Computed values

According to RPBE//r2SCAN+rVV10, the reaction SiCl2* → SiCl* + Cl* (decomposition of an adsorbed fragment; the group's Cl moves to a surface Ge atom that is two bonds from its site) bridging the two atoms of one dimer (Ge and Ge) on Ge(001)-(2×1) with no spectator adsorbates around the reaction site (cell cross-section 2.56 nm² parallel to the surface) (remark: not checked against measurements) has a reaction energy of 0.29 eV.
According to optB88-vdW//rev-vdW-DF2, CHCHCCH(ads) → C2H2(ads) + CHC(ads) on Ir(100) (remark: not checked against measurements) has a reaction energy (each species adsorbed separately) of -0.25 eV.
At the rev-vdW-DF2//r2SCAN+rVV10 level, the etch step *OH + *OH → *O + H2O(g) (H2O forming from OH and a neighbouring OH; once the site has reacted with 2 HF) on bare (110) surface of rutile SnO2 (computational cell spanning 1.29 nm² in the surface plane) (remark: not checked against measurements; other bonds change too; sensitive to the slab's thickness; the initial surface may have a lower form) shows a reaction energy (to the separated products, at the best site found) of 1.96 eV.
According to RPBE//rev-vdW-DF2, AlClI3(ads) → AlI3(ads) + Cl(ads) on Al-terminated NiAl(100) (remark: this method puts whole depositions too far uphill; an adsorbate has partly split) has a reaction energy (each species adsorbed separately) of -0.04 eV.
According to optB88-vdW//rev-vdW-DF2, C2H6* → C2H5* + H* over the clean Al-terminated D023-ZrAl3(110) surface (remark: not checked against measurements) has a reaction energy (each species adsorbed separately) of 0.16 eV.
At the r2SCAN+rVV10//rev-vdW-DF2 level, SiHF3(ads) → SiHF2(ads) + F(ads) on Ti5Si3(0001) with mixed Si/Ti termination (remark: not checked against measurements; run without spin, with rev-vdW-DF2's change with spin added; the program warned about an electronic state) shows a reaction energy (each species adsorbed separately) of -1.11 eV.
According to r2SCAN+rVV10//rev-vdW-DF2, H transfer to the surface (Si2H6* → SiH3SiH2* + H*) on the Si-terminated Mo3Si(110) slab with a preadsorbed Cl layer of 8.9 atoms nm⁻² (1.35 nm² of surface per periodic cell) (remark: not checked against measurements; an adsorbed state may be short-lived; the layer rearranges into a higher form than its reference, and a lower one may exist) has a reaction energy (each species adsorbed separately) of 0.51 eV.
According to r2SCAN+rVV10//rev-vdW-DF2, the reaction Ti(CH3)Cp2* → Ti(CH3)(Cp)* + (Cp)* on N/Ti-terminated TiN(100) (remark: this method puts whole depositions too far uphill) has a reaction energy (each species adsorbed separately) of -0.16 eV.
At the optB88-vdW//rev-vdW-DF2 level, CHCHCHCHCHC(ads) → CCHCHCHCHC(ads) + H(ads) on RuAl(110) with mixed Al/Ru termination (remark: not checked against measurements) shows a reaction energy (each species adsorbed separately) of -0.24 eV.
According to rev-vdW-DF2, the SiHCl2–H bond-breaking step SiH2Cl2* → SiHCl2* + H* on Si-terminated CoSi2(111) with 1.3 iPr-amd nm⁻² preadsorbed (1.49 nm² cell, iPr-amd: N,N'-diisopropylacetamidinate) (remark: not checked against measurements) has a reaction energy (each species adsorbed separately) of -1.13 eV.
At the rev-vdW-DF2 level, the surface reaction CH3O(a) → CH3(a) + O(a) on the Si termination of HfSi(210) (unit cell axes b < c < a) (remark: not checked against measurements) shows a reaction energy (each species adsorbed separately) of -0.91 eV.
According to rev-vdW-DF2, the reaction AlI* → Al* + I* on Al/Cu-terminated θ-CuAl2(101) (remark: this method puts whole depositions too far uphill) has a reaction energy (each species adsorbed separately) of -0.20 eV.
According to optB88-vdW//rev-vdW-DF2, the surface reaction Si3H8(ads) → SiH3SiHSiH3(ads) + H(ads) on ScSi(010) with mixed Sc/Si termination (c < a < b) (remark: not checked against measurements) has a reaction energy (each species adsorbed separately) of -0.24 eV.
At the HSE06-D3(BJ)//r2SCAN+rVV10 level, the etch step *In + *OH + HBr(g) → *In-Br + H2O(g) (HBr turning OH into H2O) on hydroxylated bixbyite In2O3(111) with 3.4 bridging OH per nm² (computational cell spanning 1.78 nm² in the surface plane) (remark: not checked against measurements) shows a reaction energy (from the separated reactants to the separated products) of -1.00 eV, a reaction energy (from the separated reactants to the separated products, at the best site found) of -1.47 eV and a reaction energy (from the separated reactants to the adsorbed products, before desorption) of -1.97 eV.
At the rev-vdW-DF2 level, the surface reaction SiH2I2* → SiH2I* + I* over IrSi(011), Si-terminated, axes b < a < c, with a preadsorbed Ir density of 19.1 per nm² (1.57 nm² of surface per periodic cell) (remark: not checked against measurements; it may split as it lands; the surface itself rearranges; an adsorbed state may be short-lived) shows a reaction energy (each species adsorbed separately) of -1.91 eV.
At the rev-vdW-DF2 level, the reaction SiHCl3* → SiHCl2* + Cl* on Si-terminated MnP-type RhSi(011) (axes b < a < c) precovered with 20.2 Rh per nm² (1.58 nm² of surface per periodic cell) (remark: not checked against measurements; an adsorbed state may be short-lived; it may split as it lands) shows a reaction energy (each species adsorbed separately) of -2.73 eV.
According to RPBE//rev-vdW-DF2, Br transfer from adsorbed SiBr2I to the Si/Ti-terminated C54-TiSi2(131) surface (unit cell with a < b < c) to give SiBrI* and Br* (remark: not checked against measurements; a bond is so stretched that an adsorbate may be little more than its pieces) has a reaction energy (each species adsorbed separately) of -1.20 eV.
At the RPBE//rev-vdW-DF2 level, the reaction NiCl* + H* → Ni* + HCl* on Ni/Si-terminated NiSi(010) (axes b < a < c) (remark: this method puts whole depositions too far uphill) shows a reaction energy (each species adsorbed separately) of 1.26 eV.
According to rev-vdW-DF2, the reaction CH3CH* → CH3* + CH* on Al-terminated Ni2Al3(10-11) (remark: not checked against measurements) has a reaction energy (each species adsorbed separately) of -0.99 eV.
At the RPBE//r2SCAN+rVV10 level, the reaction Cl* + H* → HCl(g) (recombinative desorption) at neighbouring atoms of two dimers in one row (Ge-Cl and Sn-H) on hydrogen-passivated (2×1) reconstruction of the germanium (001) surface, outside the reaction site (cell cross-section 2.56 nm² parallel to the surface) (remark: not checked against measurements) shows a reaction energy (to the separated products) of 1.24 eV.
At the optB88-vdW//rev-vdW-DF2 level, the reaction SiH2Cl2* → SiH2Cl* + Cl* on Si-terminated NbSi2(10-12) precovered with 7.8 CH3O per nm² (1.53 nm² of surface per periodic cell) (remark: not checked against measurements; the surface itself rearranges; an adsorbed state may be short-lived; it may split as it lands; the layer rearranges into a higher form than its reference, and a lower one may exist) shows a reaction energy (each species adsorbed separately) of 0.51 eV.
According to r2SCAN+rVV10, the reaction Si-H + HBr → Si-Br + H2 of one molecule with one Si-H bond in Si-rich hydrogenated amorphous silicon nitride (a-SiN:H, 13 at.% H, Si52N56H16 supercell) (at one 1.48 Å Si–H bond selected for a low transition-state energy, attacked Si coordinated by 1 H and 3 N, leaving H by 1 Si) (remark: this method missed its lab check on reaction energies; the glass is a bond-switching model) has a reaction energy (from the free gas and the empty glass, with the by-product removed to the gas, negative if favourable) of -0.67 eV.
At the r2SCAN+rVV10//rev-vdW-DF2 level, the reaction N2H4* → 2 NH2* on Mo(321) precovered with 1.2 PhEt per nm² (1.67 nm² cell, PhEt: ethylbenzene) (remark: not checked against measurements) shows a reaction energy (each species adsorbed separately) of -3.84 eV.
According to r2SCAN+rVV10//rev-vdW-DF2, the reaction Al(C2H5)2(hfac)* → Al(C2H5)2* + hfac* on Al/Cu-terminated η2-CuAl(001) (axes b < c < a) (hfac: hexafluoroacetylacetonate) (remark: this method puts whole depositions too far uphill) has a reaction energy (each species adsorbed separately) of 0.87 eV.